monoclinic RuAg3Br2F6 in C2/m / r2SCAN / energy offset ΔE to the next same-spin valence band 0.03 eV